{"compound": "NH₂ on Ru(10-15) with 0.6 p-cymene nm⁻² preadsorbed", "system": "1.69 nm² cell, cymene: p-cymene", "method": "rev-vdW-DF2", "remark": "the search may have missed a lower arrangement of the layer", "q_Bader(ads) [e]": -0.37, "ΔΦ (after minus before adsorption) [eV]": -0.12, "largest harmonic frequency of the adsorbed species [cm-1]": 3445}
{"compound": "pristine Rh(111)", "system": "C atom (bonded to H and 2 C, and to Rh of the surface; one of 4 alike) of intact adsorbed HfCp(NMe2)3, at a coverage of 1.01/nm²", "method": "RPBE ΔSCF on r2SCAN+rVV10 geometries", "remark": "not checked against measurements; partly dissociated, with a bond stretched by over 18%", "core-level C 1s binding-energy shift (relative to C bonded to H, 2 C and Hf in gaseous HfCp(NMe2)3, after adding the adsorbate-free surface's work function) [eV]": -0.78}
{"compound": "HCN adsorbed on Si-terminated NbSi2(10-12) precovered with 3.9 Cl per nm²", "system": "1.53 nm² cell", "method": "rev-vdW-DF2", "q_Bader(ads) [e]": -2.19, "ΔΦ (after minus before adsorption) [eV]": 0.14, "largest harmonic frequency of the adsorbed species [cm-1]": 3035}
{"compound": "Si–Ge bond cleavage in Si(GeH₃)(SiH₃)(OH)-GeH₃ (a cluster model of SiGe) by F⁻ in aqueous solution", "system": "3 extra explicit H2O, [etchant] = 1 M, associative pathway", "method": "LC-ωPBE-D3(BJ)/SMD//B3LYP-D4", "remark": "this method missed its lab check; the vibrations don't confirm a saddle", "ΔG_TS1 relative to the sum of the isolated reactants (Si–F bond making, T = 25 °C) [kJ/mol]": 51.8}
{"compound": "Cp adsorbed on Co/Si-terminated CoSi(100) precovered with 15.4 Si per nm²", "system": "supercell area of 1.17 nm²", "method": "rev-vdW-DF2", "remark": "this method missed its lab check on clean surfaces", "formation energy relative to CH₄(g) and H₂(g) [eV]": 4.49, "change in adsorption energy relative to the clean surface (positive = weaker binding) [eV]": -0.30}
{"compound": "wurtzite AlN co-doped with Be (16.7% of cation sites) and Ti (16.7% of cation sites)", "system": "0 GPa, one Al₃₂Be₈Ti₈N₄₈ quasirandom supercell, lowest of the unconstrained ferroelectric switching paths found, 48 formula units", "method": "DFT-r2SCAN", "remark": "not checked against measurements", "ferroelectric switching barrier [meV per formula unit]": 58.0}
{"compound": "non-polar orthorhombic HfO₂ (space group Pbcn) co-doped with 6.25 cat.% Mg and 12.5 cat.% Nb", "system": "zero external stress, random alloy modelled by one Hf₂₆Nb₄Mg₂O₆₄ SQS", "method": "DFT (LDA)", "remark": "not checked against measurements", "energy above the polar orthorhombic phase (Pca2_1) [meV per formula unit]": 100.1}
{"compound": "InGaZnO₄ in the amorphous state", "system": "O atom (neighbours In at 2.07 Å (which has 5 O), Zn at 2.08 Å (4 O), In at 2.12 Å (5 O); 2.0 Å from the defect) at an O vacancy with one H 3.5 Å away (charge -1; as H on metal; the missing O was bonded to 3 In and 1 Zn; the metals nearest to the vacant site are Zn at 1.5 Å, Zn at 1.7 Å, Zn at 1.8 Å, Zn at 2.4 Å and Zn at 3.2 Å)", "method": "LAK ΔSCF on r2SCAN geometries", "remark": "not checked against measurements; a learned potential made the glass; metals trap two of the electrons, and in HSE06 such forms are almost never as stable as charge +1; includes a lasting rearrangement of the glass; without the cell's charged background, about 0.2 eV higher per unit of positive charge", "E_B(O 1s) − ⟨E_B(O 1s, defect-free film)⟩ [eV]": -1.29}
{"compound": "clean InP(110)", "system": "surface P atom (bonded to 2 In, and to O of the adsorbate; 1.3 Å above the adsorbate-free surface's top heavy atom) beside intact adsorbed O2, at a coverage of 0.68/nm²", "method": "r2SCAN on r2SCAN+rVV10 geometries", "remark": "a bond of the surface opens", "ground-state Bader charge of P [e]": 0.35, "Bader charge of P with the core hole (hole charge included) [e]": 0.24}
{"compound": "aluminum diffusion along the CSL heterointerface of Cu(111) and Ti(0001)", "system": "4:3 coincidence cell, rotation angle 30°, Ti strained by -0.6% and -0.6%", "method": "RPBE", "remark": "the same calculation in r2SCAN missed its lab check; an idealized interface", "Q ∥ [-101] (incl. any defect formation) [eV]": 1.35, "Q ∥ [1-21] (incl. any defect formation) [eV]": 1.35}
{"compound": "additional platinum atom in the amorphous Ru₇₀Ta₃₀ matrix", "system": "relaxed from the largest voids, site-averaged", "method": "RPBE on r2SCAN geometries", "remark": "not checked against measurements; a learned potential made the glass", "solution energy relative to bulk Pt [eV]": -0.48, "transition-state solution energy for the easiest hop, relative to bulk platinum [eV]": 1.31}
{"compound": "reaction C2* → 2 C* on Al/Cu-terminated θ-CuAl2(101)", "method": "RPBE//rev-vdW-DF2", "remark": "the surface itself rearranges", "energy barrier for the surface reaction from the adsorbed initial state [eV]": 1.60}